DFT results

## cubic AlIr [#221], Ir–Al vacancy pair
PBEsol + transition-state theory with r2SCAN vibrations results
remark: the same calculation in r2SCAN missed its lab check on diffusion in compounds; a lower path may exist
log10 Dd (Dd in cm²/s, diffusivity of the defect itself, T = 300 °C): -24.9

## Lu atom adsorbed on the mixed Lu–Si termination of CrB-type LuSi(001), ideal cut
PBEsol + transition-state theory with r2SCAN vibrations results
remark: the same calculation in r2SCAN missed its lab check on pure metals' adatoms; this ideal face wouldn't be stable in equilibrium
base-10 logarithm of the defect diffusion coefficient (cm²/s) across [100] at 300 °C: -15.9
log10 of the surface-layer thickness–diffusivity product for mass transport (δD, cm^3 s^-1), 100 °C, across [100], at exact stoichiometry: -51.9
log10 of the surface-layer thickness–diffusivity product for mass transport (δD, cm^3 s^-1), 300 °C, across [100], at exact stoichiometry: -36.9
log10 of the surface-layer thickness–diffusivity product for mass transport (δD, cm^3 s^-1), 400 °C, across [100], at exact stoichiometry: -32.8

## the Si adatom on Si-terminated C54 TiSi2(011), top atoms shifted to the lowest form found in the cut's own cell, with a the shortest axis and c the longest
RPBE + transition-state theory with r2SCAN vibrations results
remark: the same calculation in r2SCAN missed its lab check on pure metals' adatoms; its lowest form is Si vacancy plus 2 × Si adatom; a lower path may exist; this form of the face wouldn't be stable in equilibrium
base-10 logarithm of the defect diffusion coefficient (cm²/s) across [-100] at 300 °C: -9.7

## HfSi [Pnma], Hf on Si's site paired with one Si vacancy
PBEsol + transition-state theory with r2SCAN vibrations results
remark: the same calculation in r2SCAN missed its lab check on diffusion in compounds
base-10 logarithm of the c-axis defect diffusivity in cm²/s at 300 °C: -31.9

## the Al adatom on Al-terminated D019 Al3Y(10-11), ideal cut, lowest-energy termination
RPBE + transition-state theory with r2SCAN vibrations results
remark: the same calculation in r2SCAN missed its lab check on pure metals' adatoms; this ideal face wouldn't be stable in equilibrium
log10 of the [010]-direction defect diffusion coefficient in cm²/s at 300 °C: -8.9

## V_Si on the Ru/Si-terminated (110) surface of CsCl-type RuSi, ideal cut
r2SCAN + transition-state theory with r2SCAN vibrations results
remark: this method missed its lab check on pure metals' adatoms
log10 of the [001]-direction defect diffusion coefficient in cm²/s at 300 °C: -8.4
log10(δD_s / cm³ s⁻¹) at 100 °C along [001], stoichiometric crystal: -52.2
log10(δD_s / cm³ s⁻¹) at 300 °C along [001], stoichiometric crystal: -37.5
log10(δD_s / cm³ s⁻¹) at 400 °C along [001], stoichiometric crystal: -33.4

## the Ir vacancy on fcc Ir(210), ideal cut
PBEsol + transition-state theory with r2SCAN vibrations results
remark: the same calculation in r2SCAN missed its lab check on pure metals' adatoms; this ideal face wouldn't be stable in equilibrium
log10 of the [001]-direction defect diffusion coefficient in cm²/s at 300 °C: -15.6

## Cu vacancy on Al-terminated C2/m CuAl(110), ideal cut, lowest-energy termination, cell with β = 125°
RPBE + transition-state theory with r2SCAN vibrations results
remark: the same calculation in r2SCAN missed its lab check on pure metals' adatoms; its lowest form is Al vacancy plus Al on Cu's site; a lower path may exist; a lower form of the defect may exist; may depend on the cell's size; this ideal face wouldn't be stable in equilibrium; the path runs obliquely to this direction
base-10 logarithm of the defect diffusion coefficient (cm²/s) across [1-10] at 300 °C: -11.4

## Si surface vacancy on CrB-structured ZrSi(010) with Si termination, ideal cut, lowest-energy termination
r2SCAN + transition-state theory with r2SCAN vibrations results
remark: this method missed its lab check on pure metals' adatoms
log10 of the [001]-direction defect diffusion coefficient in cm²/s at 300 °C: -20.2
log10(δD_s / cm³ s⁻¹) at 100 °C along [001], stoichiometric crystal: -57.7
log10(δD_s / cm³ s⁻¹) at 300 °C along [001], stoichiometric crystal: -41.1
log10(δD_s / cm³ s⁻¹) at 400 °C along [001], stoichiometric crystal: -36.4

## Al adatom on Al/Sc-terminated C15 Al2Sc(110), ideal cut, lowest-energy termination
r2SCAN + transition-state theory with r2SCAN vibrations results
remark: this method missed its lab check on pure metals' adatoms; a lower path may exist; uses lower magnetic states in which it wasn't relaxed; this ideal face wouldn't be stable in equilibrium
base-10 logarithm of the defect diffusion coefficient (cm²/s) across [-110] at 300 °C: -18.0

## tetragonal TaAl3 [#139], Ta_Al-V_Al pair, D022 structure
PBEsol + transition-state theory with r2SCAN vibrations results
remark: the same calculation in r2SCAN missed its lab check on diffusion in compounds
base-10 logarithm of the c-axis defect diffusivity in cm²/s at 300 °C: -17.3

## Y adatom on the Y-terminated (010) surface of CrB-type YSi, ideal cut, lowest-energy termination
RPBE + transition-state theory with r2SCAN vibrations results
remark: the same calculation in r2SCAN missed its lab check on pure metals' adatoms; uses lower magnetic states in which it wasn't relaxed; this ideal face wouldn't be stable in equilibrium
log10 of the [001]-direction defect diffusion coefficient in cm²/s at 300 °C: -7.1
log10(δD_s / cm³ s⁻¹) at 100 °C along [001], stoichiometric crystal: -48.3
log10(δD_s / cm³ s⁻¹) at 300 °C along [001], stoichiometric crystal: -34.7
log10(δD_s / cm³ s⁻¹) at 400 °C along [001], stoichiometric crystal: -30.9

## Al3Hf [I4/mmm], Al vacancy, D022 structure
PBEsol + transition-state theory with r2SCAN vibrations results
remark: the same calculation in r2SCAN missed its lab check on diffusion in compounds
log10 of the defect diffusivity in the basal plane in cm²/s at 300 °C: -10.3

## the Si adatom on Si-terminated MnP-type PdSi(011), ideal cut, lowest-energy termination
r2SCAN + transition-state theory with r2SCAN vibrations results
remark: this method missed its lab check on pure metals' adatoms; this ideal face wouldn't be stable in equilibrium
base-10 logarithm of the defect diffusion coefficient (cm²/s) across [100] at 300 °C: -6.9

## orthorhombic Ru2Si [#62], Si interstitial
RPBE + transition-state theory with r2SCAN vibrations results
remark: the same calculation in r2SCAN missed its lab check on diffusion in compounds; a lower path may exist
base-10 logarithm of the c-axis defect diffusivity in cm²/s at 300 °C: -9.2

## the Al adatom on Al/Cu-terminated D513 Cu2Al3(11-20), ideal cut
RPBE + transition-state theory with r2SCAN vibrations results
remark: the same calculation in r2SCAN missed its lab check on pure metals' adatoms; this ideal face wouldn't be stable in equilibrium
log10 of the [001]-direction defect diffusion coefficient in cm²/s at 300 °C: -5.3